crystal & system & method & remark & core-level O 1s binding energy (from the vacuum level of the adsorbate-free surface, calibrated to one measured line) [eV] & core-level O 1s binding-energy shift (relative to the substrate's own line) [eV] & initial-state part of the O 1s shift (relative to the substrate's own line) [eV] & final-state (screening) part of the O 1s shift (relative to the substrate's own line) [eV] \\
\hline
bare monoclinic HfO2(001) & O atom (bonded to C, and to Hf of the surface) of intact adsorbed HCOOH, coverage 0.95 per nm² & r2SCAN ΔSCF on r2SCAN+rVV10 geometries & its lab check passed, but had no case like this; the surface is metastable, as it has a lower form; at best metastable, as a reacted form is lower; a bond of the surface opens & 537.43 & 1.38 & 0.41 & 0.97 \\